Simulation summary

[DFT-r2SCAN] Ti₂SiN (space group No. 194): C_abs/V of a small sphere in water (400–700 nm) = 14 μm²/μm³, C_abs/V of a small sphere in water (700–1350 nm) = 5.8 μm²/μm³